monoclinic zirconia, Be on the Zr site, charge -1, spin 1/2, about C1 symmetry, nucleus: Zr with 7 O at 2.03 to 2.29 Å, 4.25 Å from the atom with the most spin by DD-PBE0 on HSE06 geometries (remark: this charge is never the stable one; the isotropic part is numerically unsure by about 3 MHz; the isotropic part lacks core polarization) => isotropic component of the ⁹¹Zr hyperfine tensor -25.6 MHz